DFT results

r2SCAN run on monoclinic ordered BaSe0.2S0.6Te0.2 (Cm, no. 8) (remark: doubtful) finished: mean electron mass = 0.43 electron masses
r2SCAN run on Mg2Sb2SeS3I2 (Cm) finished: mean electron mass = 0.40 electron masses
r2SCAN+D4 run on rhombohedral AlBGa4N6 (R3, no. 146) finished: mean electron mass = 0.27 electron masses
LDA run on CaMg2P2O8 (R-3) finished: mean electron mass = 0.44 electron masses
PBEsol+D3 run on BaSr2Ca2Te5 (C2/m) (remark: doubtful) finished: mean electron mass = 0.30 electron masses
PBEsol+U run on SrGeF6 (R-3m) finished: mean electron mass = 0.58 electron masses
v2-sregTM run on monoclinic Ca5O6Sr (C2/m, no. 12) (remark: doubtful) finished: mean electron mass = 0.55 electron masses
r2SCAN run on tetragonal Ag2HgS4Sn (I-42m, no. 121) finished: mean electron mass = 0.07 electron masses
r2SCAN run on rhombohedral ILiO6Sr2 (R-3, no. 148) finished: mean electron mass = 0.70 electron masses
PBEsol run on tetragonal F6InNaTl2 (I4/m, no. 87) finished: mean electron mass = 0.55 electron masses
HSE06 run on Sr3Bi2O8 (R-3m) finished: mean electron mass = 0.36 electron masses
HLE17 run on ScVO4 (P2/c) (remark: doubtful) finished: mean electron mass = 4.76 electron masses
LDA run on trigonal F6GeScTl (P312, no. 149) (remark: doubtful) finished: mean electron mass = 1.90 electron masses
GLLB-SC run on rhombohedral magnesium cyanamide (R-3m, no. 166), at 16 GPa (remark: doubtful: the differences between the cells may be largely numerical noise or rounding) finished: mean electron mass = 1.07 electron masses
MS0 run on KNaCdSnS4 (I-4) finished: mean electron mass = 0.34 electron masses
r2SCAN run on monoclinic MoNb2O8 (Cm, no. 8) finished: mean electron mass = 1.23 electron masses